Within r2SCAN meta-GGA, Ta<sub>3</sub>NbV<sub>4</sub>O<sub>20</sub> in Pm, no. 6 is found to have a nearest-neighbour V–O distance of 1.68 Å, a nearest-neighbour Nb–O distance of 1.89 Å and a nearest-neighbour Ta–O distance of 1.90 Å.
Within r2SCAN+rVV10, Cs<sub>3</sub>Al<sub>2</sub>Bi<sub>3</sub> in P2<sub>1</sub>/m, no. 11 is found to have a nearest-neighbour Al–Bi distance of 2.75 Å and a nearest-neighbour Cs–Bi distance of 3.71 Å.
lithium tetrahydridoborate (LiBH<sub>4</sub>) in Ama2, no. 40 was studied in r2SCAN meta-GGA, where its nearest-neighbour B–H distance equals 1.21 Å and its nearest-neighbour Li–H distance equals 2.00 Å.
Within r2SCAN meta-GGA, Ba4Mg3In2 in C2/m is found to have a nearest-neighbour Mg–In distance of 3.08 Å, a shortest Mg–Mg bond length of 3.10 Å and a nearest-neighbour Ba–In distance of 3.56 Å.
Sc3CBi in Cmcm was studied in r2SCAN meta-GGA, where its nearest-neighbour Sc–C distance equals 2.30 Å and its nearest-neighbour Sc–Bi distance equals 3.09 Å.
Within r2SCAN meta-GGA, Hf5Sn2 in Cmcm is found to have a nearest-neighbour Hf–Sn distance of 2.90 Å and a shortest Hf–Hf bond length of 2.95 Å.
Within r2SCAN meta-GGA, dipotassium hexafluororhenate (K<sub>2</sub>ReF<sub>6</sub>) in P4<sub>2</sub>/mnm, no. 136 is found to have a nearest-neighbour Re–F distance of 1.96 Å and a nearest-neighbour K–F distance of 2.58 Å.
Within r2SCAN+rVV10, BaGaAs in P3m1, no. 156 is found to have a nearest-neighbour Ga–As distance of 2.67 Å and a nearest-neighbour Ba–Ga distance of 3.26 Å.
Hf<sub>2</sub>FeCoIr<sub>2</sub>Al<sub>2</sub> in P-4m2, no. 115 was studied in r2SCAN meta-GGA, where its nearest-neighbour Co–Al distance equals 2.67 Å, its nearest-neighbour Hf–Fe distance equals 2.67 Å, its nearest-neighbour Hf–Ir distance equals 2.67 Å and its nearest-neighbour Ir–Al distance equals 2.67 Å.
Within r2SCAN meta-GGA, Y2Co2Cu in Immm is found to have a shortest Co–Co bond length of 2.36 Å, a nearest-neighbour Co–Cu distance of 2.51 Å and a nearest-neighbour Y–Co distance of 2.91 Å.
Within r2SCAN+rVV10, C<sub>8</sub>H<sub>12</sub>O<sub>4</sub>S in P2<sub>1</sub>, no. 4 is found to have a nearest-neighbour C–H distance of 1.09 Å, a nearest-neighbour C–O distance of 1.21 Å and a nearest-neighbour C–S distance of 1.80 Å.
K3MnCr2Se6 in C2/m was studied in r2SCAN meta-GGA, where its nearest-neighbour Mn–Se distance equals 2.55 Å, its nearest-neighbour Cr–Se distance equals 2.58 Å and its nearest-neighbour K–Se distance equals 3.21 Å.